Computed values

Formula & Symmetry & System & Functional & Remark & Result \\
\hline
cobalt disilicide (CoSi2) & Fm-3m, No. 225 & Cu(i) diffusion & optB86b-vdW on r2SCAN geometries & not checked against measurements; a lower, disordered structure isn't counted & migration barrier (in all three dimensions) 2.75 eV; solution energy at the highest saddle (against bulk Cu) 3.52 eV; energy of the true interstitial above the lowest form, where it takes a host atom's site 0.20 eV; migration barrier as a true interstitial, never resting on a host atom's site 3.93 eV \\
titanium nitride (TiN) & - & O(i) diffusion, path: the lowest for long-range travel & r²SCAN & not checked against measurements & migration barrier 1.30 eV; migration volume (positive if pressure raises the barrier) 0.8 Å³; slope of the migration barrier with tensile biaxial strain in the (001) plane -22 meV/%; slope of the migration barrier with tensile strain under uniaxial stress along [100] -9 meV/% \\
C & Fd-3m & Ge migration by the interstitial mechanism, path: the lowest for long-range travel, charge +2 & PBEsol & - & migration barrier 4.87 eV \\
C54 TiSi2 & Fddd & In migration by the vacancy mechanism, path: the lowest for long-range travel along one line, on Ti's site, paired with a vacancy of Ti & RPBE & not checked against measurements & migration barrier 3.81 eV \\
α-tantalum & - & diffusion of the Ni(Ta)-v(Ta) complex, path: the lowest for long-range travel & r²SCAN & - & migration barrier 1.48 eV \\
diffusion of the interstitial O in bulk C11b WSi2 & - & - & PBEsol & not checked against measurements & migration barrier 0.96 eV \\
CuAu-I ordered In0.5Ga0.5As & P-4m2, No. 115 & La(i) diffusion, an ordered alloy, path: the lowest for long-range travel within one plane, charge +3 & r²SCAN & not checked against measurements & migration barrier 0.76 eV \\
diffusion of the As interstitial or interstitialcy in bulk diamond-cubic Si & - & charge 0 & HSE06 & not checked against measurements & migration barrier 0.18 eV \\
Si adatom on L12 Ni3Si(110) (Ni/Si-terminated) & - & ideal surface with the energetically preferred termination & RPBE & the same calculation in r2SCAN missed its lab check on pure metals' adatoms; uses lower magnetic states in which it wasn't relaxed & migration barrier (along [001]) 0.81 eV; activation energy of diffusion, formation plus migration (along [001], stoichiometric crystal at 300 °C) 1.77 eV \\
diffusion of the interstitial O along the Σ3 (112)[1-10] symmetric tilt grain boundary in CsCl-type IrAl & - & - & RPBE & not checked against measurements & migration barrier (along [1-10]) 1.40 eV; migration barrier (along [11-1]) 1.74 eV; migration barrier in the easiest direction minus the bulk's 1.15 eV; migration barrier in the easiest direction minus the bulk's, plus the segregation energy -0.64 eV \\
IrSi & Pnma & Ir vacancy & r²SCAN & this method missed its lab check on diffusion in compounds; the perfect crystal would probably distort at 0 K; a lower path may exist; the crystal distorts easily, so it may depend on the cell & migration barrier (along a) 2.91 eV; migration barrier (along b) 2.82 eV; migration barrier (along c) 2.99 eV \\
the Si adatom on Hf/Si-terminated C49 HfSi2(001) & - & ideal cut & r²SCAN & this method missed its lab check on pure metals' adatoms; a lower path may exist; uses lower magnetic states in which it wasn't relaxed; this ideal face wouldn't be stable in equilibrium & migration barrier (across [100]) 1.75 eV; migration barrier counted from the lowest metastable state on its path (across [100]) 1.33 eV \\
Mo adatom on Mo/Si-terminated A15 Mo3Si(100) & - & ideal surface with the energetically preferred termination & r²SCAN & this method missed its lab check on pure metals' adatoms & migration barrier (along the faster of two perpendicular surface axes) 1.71 eV; activation energy of diffusion, formation plus migration (along the faster of two perpendicular surface axes, stoichiometric crystal at 300 °C) 3.06 eV; migration barrier (along the slower of two perpendicular surface axes) 1.81 eV; activation energy of diffusion, formation plus migration (along the slower of two perpendicular surface axes, stoichiometric crystal at 300 °C) 3.17 eV \\
molybdenum (Mo) & Im-3m, No. 229 & vacancy-assisted W migration, Mo-site substitutional–vacancy pair, vacancy also on the Mo site & PBEsol on r2SCAN geometries & not checked against measurements & migration barrier (in all three dimensions) 1.47 eV; top of the highest hop in which the guest moves (above the lowest guest-vacancy pair) 1.47 eV; solute-vacancy binding energy (positive if they attract) 0.00 eV \\
diffusion of the Cu self-interstitial along the metastable form of the coincidence interface of Al-terminated θ-CuAl2(001) with Ta-terminated WC-type TaN(0001) & - & 3:15 coincidence cell, rotation angle 15°, TaN strained by 0.1% and -3.7% & r²SCAN & this method missed its lab check; an idealized interface; may depend on the cell's width; the clean interface may be only metastable & migration barrier (along [010]) 0.77 eV; migration barrier (along [-100]) 0.77 eV; migration barrier in the easiest direction minus the bulk's 0.03 eV; migration barrier in the easiest direction minus the bulk's, plus the segregation energy -1.06 eV \\
alpha-alumina & R-3c, No. 167 & Be(i) diffusion, path: the lowest for long-range travel, charge +2 & HSE06 & not checked against measurements & migration barrier 1.69 eV; migration volume (positive if pressure raises the barrier) 4.2 Å³; slope of the migration barrier with tensile biaxial strain in the (001) plane -277 meV/%; slope of the migration barrier with tensile strain under uniaxial stress along [100] (minimum over orientations) -123 meV/%; slope of the migration barrier with tensile strain under uniaxial stress along [100] (maximum over orientations) -45 meV/% \\
surface Al vacancy on Al/Ru-terminated Ru2Al3(103) (Os2Al3 structure) & - & ideal surface with the energetically preferred termination & PBEsol & the same calculation in r2SCAN missed its lab check on pure metals' adatoms; a lower path may exist; uses lower magnetic states in which it wasn't relaxed & migration barrier (across [010]) 1.85 eV; activation energy of diffusion, formation plus migration (across [010], stoichiometric crystal at 300 °C) 2.74 eV \\
zirconium monosilicide (ZrSi) & Cmcm, No. 63 & complex of one Si atom on an Zr site and one Zr vacancy & r²SCAN & this method missed its lab check on diffusion in compounds; a lower path may exist & migration barrier (along c) 2.75 eV; activation energy of diffusion, formation plus migration (along c, stoichiometric crystal at 300 °C) 8.07 eV; migration barrier counted from the lowest metastable state on its path (along c) 2.66 eV \\
baddeleyite (zirconia) & - & Ga(i) diffusion, path: the lowest for long-range travel along one line, charge +1 & PBEsol & not checked against measurements & migration barrier 2.56 eV \\
monoclinic hafnium oxide & P2_1/c, No. 14 & Ca(i) diffusion, path: the lowest for long-range travel within one plane, charge +2 & HSE06 & not checked against measurements & migration barrier 2.26 eV \\
hafnium (Hf) & P6_3/mmc, No. 194 & vacancy-mediated Hf self-diffusion, diffusion of the material's own atoms & r²SCAN & not checked against measurements & migration barrier (in all three dimensions) 1.08 eV \\
ZrN & Fm-3m & Zn migration by the vacancy mechanism, on N's site, paired with a vacancy of N & PBEsol on r2SCAN geometries & not checked against measurements; activation energies built on it missed their lab check & migration barrier (in all three dimensions) 3.06 eV; top of the highest hop in which the guest moves (above the lowest guest-vacancy pair) 3.03 eV \\
Al3Ni5 & Cmmm, No. 65 & missing Al atom, cell chosen so that a < b & PBEsol & the same calculation in r2SCAN missed its lab check on diffusion in compounds & migration barrier (along b) 2.14 eV; activation energy of diffusion, formation plus migration (along b, stoichiometric crystal at 300 °C) 3.66 eV; migration barrier (along c) 1.36 eV; activation energy of diffusion, formation plus migration (along c, stoichiometric crystal at 300 °C) 2.88 eV \\
dizirconium silicide (Zr2Si) & I4/mcm, No. 140 & Si interstitial & RPBE & the same calculation in r2SCAN missed its lab check on diffusion in compounds; a lower path may exist & migration barrier (in the basal plane) 1.35 eV; activation energy of diffusion, formation plus migration (in the basal plane, stoichiometric crystal at 300 °C) 5.07 eV; migration barrier counted from the lowest metastable state on its path (in the basal plane) 1.28 eV \\